DFT results

formula  space group  system  method  remark  result
BN  F-43m  C on N's site next to Mg on B's site, charge -1, spin 1/2, about C3v symmetry, nucleus: N with 3 B at 1.50 Å and 1 Mg at 1.83 Å, 3.04 Å from the atom with the most spin, mean of 3 alike  HSE06  -  ¹⁴N Fermi contact hyperfine constant 2.10 MHz; axial part b of the ¹⁴N hyperfine interaction (A∥ = a_iso + 2b) 0.92 MHz; ¹⁴N quadrupole coupling constant e²qQ/h -3.39 MHz; asymmetry parameter η 0.01; atomic spin population (Voronoi partitioning) 0.012 electrons; integrated s spin density inside the atomic PAW sphere 0.001 electrons
wurtzite aluminum nitride  -  Mn_Al, charge -1, spin 5/2, about C3v symmetry, nucleus: N with 3 Al at 1.84 to 1.85 Å and 1 Mn at 2.06 Å, 2.06 Å from the atom with the most spin, mean of 3 alike  r2SCAN on HSE06 geometries  in a test radical the isotropic part was over 25% off the all-electron value  ¹⁴N Fermi contact hyperfine constant 1.61 MHz; axial part b of the ¹⁴N hyperfine interaction (A∥ = a_iso + 2b) 0.27 MHz